Calculated properties

Formula, Case, Functional, Remark, Result
C on O's site near the interface of amorphous SiO₂ on amorphous InGaZnO₄ (model 2), "1.9 Å deep in a-InGaZnO₄, measured from interface 1", r²SCAN, one site in one model; one charge is only metastable; the glass itself may hold the carrier; includes a wider rearrangement of the stack; an unsure charge correction; the same calculation in HSE06 missed its lab check, "Et − Ev (+6/+4), a-InGaZnO₄ 2.51 eV"
interstitial O near the interface of amorphous Al2O3 on amorphous InGaZnO4, "6.0 Å into the amorphous InGaZnO4 from interface 2, bonded to 2 O at charge +2, bonded to 1 Ga + 3 In + 1 Zn at charge -2", r²SCAN, one site in one model; a metastable level in HSE06; the glass itself may hold the carrier; the defect moves or rebonds away from this site; not converged with the cell's size; the same calculation in HSE06 missed its lab check, "Et − Ev (+1/0), a-InGaZnO₄ 0.25 eV"
O vacancy with 2 La substituting for 2 neighboring Hf near the a-HfO₂/a-InGaZnO₄ interface, "5.7 Å deep in a-HfO₂, measured from interface 1", r²SCAN, one site in one model; involves a charge at which the stack's own anions bond to each other; the same calculation in HSE06 missed its lab check, "Et − Ev (+2/0), a-InGaZnO₄ 0.98 eV"